Computed values

crystal & symmetry & functional & reflectance (450 nm) [%] & reflectance (550 nm) [%] & reflectance (633 nm) [%] & reflectance (650 nm) [%] \\
\hline
La2NiPd4Ga3 & P-4m2 & r2SCAN & 49 & 56 & 64 & 65 \\
Sb4As3 & R-3m & r²SCAN+rVV10 & 71 & 65 & 64 & 64 \\
Ca3Ni6SiB2 & R-3m & r2SCAN & 43 & 49 & 55 & 57 \\
LaYPdZn & Amm2 & r2SCAN & 47 & 47 & 60 & 61 \\
Sn$_4$In$_{15}$Mg & P4/mmm, no. 123 & r2SCAN & 88 & 89 & 88 & 88 \\
ordered SrIn$_{0.25}$Al$_{0.75}$ & Pmm2, no. 25 & r2SCAN & 42 & 46 & 46 & 47 \\
Ir$_2$Ru & I4/mmm, no. 139 & r2SCAN & 75 & 74 & 75 & 75 \\
MgHf2Zr2 & C2/c & r2SCAN & 56 & 57 & 56 & 56 \\
Ga$_4$Ni$_2$CoSc & R$\bar{3}$m, no. 166 & r2SCAN & 45 & 48 & 51 & 51 \\
NbMnFe4 & F-43m & r2SCAN & 53 & 61 & 62 & 62 \\
Au$_2$Pd$_{15}$Sr$_2$ & R$\bar{3}$m, no. 166 & r2SCAN & 52 & 57 & 61 & 62 \\
Y$_3$C$_2$Bi & P6$_3$/mmc, no. 194 & r2SCAN & 38 & 41 & 36 & 36 \\